Simulation summary

At the DFT (r2SCAN) level, Mn segregated at the Σ9 (114)[11̄0] symmetric tilt grain boundary in bcc Mo (substitutional at a Mo site 2.1 Å from the GB plane, one solute per 0.84 nm²) (remark: this method missed its lab check) shows an E_seg vs. substitutional solute in bulk Mo (E_seg < 0: segregation favored) of -0.03 eV.
According to one-shot HSE06 on r²SCAN+rVV10 orbitals and geometries, a free-standing (011) film of 8 cation layers cut from polar orthorhombic (Pca21) HfO2 (polar axis c, at +1.5% biaxial strain, with 1 × (OH⁻ added on the positive face and H⁺ added on the negative face) per 38 Å² cell) (remark: not checked against measurements; sensitive to the arrangement of H; the k-mesh can miss a band edge) has an ionization potential of the positively poled surface of 7.74 eV, an E_vac − E_VBM at the negative polar surface of 6.18 eV, an electron affinity (positive polarization face) of 2.81 eV, an EA of the negatively polarized surface of 1.24 eV and a calculated E_gap (counting any surface states) of 4.94 eV.
At the DFT (r2SCAN) level, B19 CdAu (remark: not checked against measurements) shows an open Fermi surface sheets as a percentage of total Fermi surface area of 97 %, a closed electron pockets, proportion of FS area of 2 % and a contribution of closed hole sheets to the total Fermi surface area of 1 %.
According to DFT (r2SCAN), F-43m InAs with [Si_In] = 1.1×10²¹ cm⁻³ (6.25% of In sites) (periodic dopants (q = 0), undoped r2SCAN+rVV10 cell) (remark: not checked against measurements; rough, as the carriers share unlike valleys) has a ⟨Δa/a⟩ expected on full cell relaxation of -0.267 %, a (Δa/a)/N_dopant of -2.41 Å³ and a calculated bandgap variation arising from impurity-induced lattice strain alone of 0.044 eV.
According to r²SCAN + a wind-force scattering model, the jump of one solute Rh atom into a neighboring Ir vacancy in Ir in Fm3̄m (migration path of 2.72 Å, initial-to-final site vector (0, 0.5, 0.5) in crystal coordinates) (remark: this method missed its lab check; the calculated sign isn't robust; its sign is often wrong in transition metals) has a wind effective valence times resistivity, K, with the current parallel to the atomic jump (negative sign for a wind force along the electron flow) of -5 μΩ·cm.
According to transition-state theory on r²SCAN+rVV10, (cyclopentadienyl)tris(dimethylamido)hafnium adsorbed on a full inhibitor layer of thiophene (bound by thiophene → C4H4S*; 2.7 per nm²) on bare W(110) (1.48 nm² cell, gas at 10 Pa) (remark: not checked against measurements; with estimated vibrations) has a log₁₀ of the equilibrium fractional surface coverage of the undissociated molecule at 250 °C, reactions excluded of -6.2.
At the r²SCAN with a full core hole level, an O atom (neighbours Ga at 1.84 Å (which has 4 O), Zn at 1.94 Å (4 O), Zn at 2.00 Å (4 O), In at 2.41 Å (5 O)) in amorphous 1:1:4 indium-gallium-zinc oxide (pristine, quenched model 3, 1 eV broadening, energies calibrated against the measured ZnO peak) (remark: such values missed their lab check; a learned potential made the glass) shows an O K-edge onset energy (σ = 0.25 Mb) of 532.32 eV, an O K-edge XAS centroid (528–548 eV) of 538.64 eV, a 1st peak energy in O K-XANES (of 2 peaks) of 536.7 eV and an energy position of oxygen K-edge XANES peak 2 of 2 of 543.9 eV.
At the ωB97M-V/C-PCM//B3LYP-D4 level, the reaction of the OH⁻ anion with SiH(GeH₃)(OH)–GeH₃ (model compound for SiGe) that cleaves the Si–Ge linkage in water (with 3 extra explicit water molecules and 1 M etchant, via an associative route) (remark: this method missed its lab check; the change with temperature is unreliable; ωB97M-V's barriers for Ge and SiGe are far above those from measured etch rates) shows a base-10 logarithm of the per-bond Eyring rate in s⁻¹ at 80 °C and an etchant concentration of 1 mol L⁻¹ of 5.3.